Simulation summary

According to PET-OMAD-S+D3(BJ) (machine-learned potential), GaNbS4 (P2/m) has an atomic volume of 18 Å³ per atom.
At the EAM (force field) level, Fe2Co3Ni (P3m1) (+1.5% biaxial strain in the (11-20) plane) shows an energy difference ΔE with respect to the unstrained lattice of 4.284 meV per atom and a direction-averaged in-plane stress σ_ip (positive for tension) of 3.991 GPa.